{"formula": "Hg3ZnS2Te2", "sg": "Amm2", "xc": "HSE06", "hole effective mass mh* harmonically averaged over directions [mₑ]": 0.098}
{"formula": "Mg5Se3Te2", "sg": "R3m, no. 160", "xc": "PBEsol", "hole effective mass mh* harmonically averaged over directions [mₑ]": 0.479, "Voigt–Reuss–Hill shear modulus [GPa]": 13.43, "modulus of elasticity (Hill average) [GPa]": 36.40, "elastic constant C11 [GPa]": 64.14, "elastic constant C12 [GPa]": 32.38}
{"formula": "Hf2N2AtBr", "sg": "C2/c, no. 15", "xc": "optB86b-vdW", "hole effective mass mh* harmonically averaged over directions [mₑ]": 0.433}
{"formula": "Rb3ClBr2", "sg": "P-3m1, no. 164", "xc": "PBEsol", "hole effective mass mh* harmonically averaged over directions [mₑ]": 1.694, "Voigt–Reuss–Hill shear modulus [GPa]": 7.39, "modulus of elasticity (Hill average) [GPa]": 18.99, "elastic constant C11 [GPa]": 24.11, "elastic constant C12 [GPa]": 8.25}